Relaxed structures from a DFT study of the aqueous cleavage of the Si-O bond of Si(OSiH3)2(NH2)-OSiH3 (a cluster model of silicon oxynitride) by OH⁻; 3 further explicit waters

They can include metastable forms and fragments. Learned potentials proposed many of the starting structures.

An intermediate (18 H, 1 N, 7 O and 4 Si atoms, charge -1, singlet), relaxed in B3LYP-D4 in a continuum of water:
30
pbc="F F F"
N 2.307 0.555 0.94
Si 0.337 0.249 0.484
O 0.205 1.908 0.736
Si -1.126 2.872 0.753
O 0.357 -0.726 1.858
Si -0.882 -1.487 2.626
O -1.421 0.084 0.34
Si -2.409 -0.494 -0.811
O 0.748 -0.34 -0.959
O 0.689 -2.985 -1.12
O 3.149 -0.526 -2.026
O 0.36 1.329 -2.984
H 2.836 -0.32 0.925
H 2.755 1.184 0.27
H -2.05 2.547 1.868
H -1.876 2.847 -0.527
H -0.632 4.258 0.961
H -1.868 -0.538 3.198
H -1.587 -2.465 1.761
H -0.269 -2.24 3.752
H -2.325 0.273 -2.084
H -2.151 -1.924 -1.132
H -3.81 -0.391 -0.318
H 2.431 0.965 1.869
H 0.678 -1.982 -1.062
H -0.238 -3.242 -1.018
H 2.25 -0.456 -1.577
H 3.67 -1.099 -1.445
H 0.467 0.691 -2.217
H -0.596 1.455 -3.063
